DFT results

bare monoclinic HfO2(-111), surface Hf atom (bonded to 6 O, and to F of the adsorbate; 1.1 Å below the adsorbate-free surface's top heavy atom; one of 3 alike) beside reacted TaF5 (split into F4Ta (on Hf and O) and F (on Hf)), coverage 0.76 per nm²
functional: r²SCAN+rVV10
remark: other products may be lower
shortest bond length Hf-O: 2.04 Å
longest bond length Hf-O: 2.21 Å
bond length Hf-F (to the adsorbate): 2.20 Å